First-principles data

Task: estimate the DFT-r2SCAN result for the (010) face of C3Ti5V in C2/m.
Answer: surface energy 2.70 J/m2

Q: What does DFT-HSE06 give for Ba8Zr3Sb4O24 in P-3m1?
A: The calculated band gap is 3.91 eV.

Q: What does DFT-r2SCAN give for CrInNi6 in P4/mmm?
A: The formation energy is -0.01 eV/atom.

Task: estimate the DFT-r2SCAN result for InNb2O6 in C2/m.
Answer: width of the clear window above the lowest plasmon 2.70 eV, width of the hyperbolic range of photon energy 0.22 eV, chroma C* 22, lightness L* 33, redness a* 20 and yellowness b* -9

Q: What does Boltzmann equation in r²SCAN+rVV10 give for chalcopyrite ZnSiAs2 in I-42d?
A: The share of the lattice thermal conductivity that is tunnelling between modes at 300 K by the Boltzmann equation in r2SCAN is 0.71 %, the ratio of the best direction's lattice thermal conductivity to the worst's at 300 K by the Boltzmann equation in r2SCAN is 1.11, the lattice thermal conductivity in its worst direction at 300 K by the Boltzmann equation in r2SCAN is 21.35 W/(m K), the mean width of the phonons, as a share of their frequency, at 300 K by the Boltzmann equation in r2SCAN is 0.44 % and the mean lattice thermal conductivity at 300 K by the Boltzmann equation in r2SCAN is 22.85 W/(m K).
Measurements on ZnSiAs2 (I-42d) find a thermal conductivity of 14 W/(m K) (298 K).

Task: estimate the anisotropic Eliashberg theory in r²SCAN result for C2HfNb in R-3m.
Answer: superconducting temperature by anisotropic Eliashberg theory in r2SCAN 6.4 K

Task: estimate the r²SCAN+rVV10 result for the (11-20) face of PRbSn in P63mc.
Answer: surface energy 0.58 J/m2

Q: What does r²SCAN+rVV10 give for MoO6Pb3 in C2/c?
A: The density is 8.09 g/cm³, the energy above competing phases is 24 meV/atom and the cohesive energy is 4.93 eV/atom.

Q: What does Boltzmann equation in r²SCAN, with Ca's mass set to 87.6 give for CaFeO4 in I41/a (temperature: 300, mass of: Ca, mass: 87.6)?
A: The mean width of the phonons, as a share of their frequency, at 300 K by the Boltzmann equation in r2SCAN, with one element's mass changed is 2.75 %, the share of the lattice thermal conductivity that is tunnelling between modes at 300 K by the Boltzmann equation in r2SCAN, with one element's mass changed is 11.73 %, the share of the heat-carrying phonons' scattering that is by four-phonon collisions at 300 K by the Boltzmann equation in r2SCAN, with one element's mass changed is 10.1 % and the free path beyond which half of the heat is carried at 300 K by the Boltzmann equation in r2SCAN, with one element's mass changed is 7.6 nm.

Task: estimate the r²SCAN+D4 result for α-O7V2Zn2.
Answer: shear modulus 32 GPa and Young's modulus 82 GPa

Task: estimate the r²SCAN+DMFT at 600 K with no U on the anions, paramagnetic, from the conductivity under 0.5 eV result for Ti3CN2 in C2/m (double counting: following, bands: r2scan, kelvin: 600, wavelength: 5000).
Answer: plasma energy of the conductivity under 0.5 eV by DMFT 5.99 eV

Task: estimate the spin-polarised G0W0 from r²SCAN (with PBEsol+U's spin-orbit coupling added) result for CaO8V3 in C2/m (start: r²SCAN).
Answer: band gap by G0W0 from r2SCAN with spin-orbit coupling 1.53 eV, splitting of the conduction edge between the spins by G0W0 from r2SCAN with spin-orbit coupling 0.47 eV and margin from the conduction edge up to the lowest empty d level by G0W0 from r2SCAN with spin-orbit coupling 0.00 eV

Q: What does DFT-r2SCAN give for La3Mg7Sn4 in C2/m?
A: The formation energy is -0.52 eV/atom.

Task: estimate the optB86b-vdW result for CaCN2 in R-3m.
Answer: calculated band gap 3.58 eV

Q: What does DFT-r2SCAN give for NbSi10W4 in I4/mmm?
A: The formation energy is -0.34 eV/atom.

Q: What does DFT-r2SCAN give for the (112) face of B4Mn2V in Immm?
A: The work function is 4.77 eV.